Calculated properties

When CuAuInAlTe4 in I-4 is calculated with HISS, the V/N is 29.9 Å³ per atom.
When ZrNi2In5 in I4/mmm is calculated with DFT-PBEsol, the V/N is 18.3 Å³ per atom.
When NiCrF₆ in No. 148 (-3% biaxial strain in the (0001) plane) is calculated with GAM, the V/N is 11.7 Å³ per atom.
When SnGe2C3Si2 in P1 (+1.2% biaxial strain in the (001) plane) is calculated with DFT (r2SCAN), the V/N is 14.5 Å³ per atom.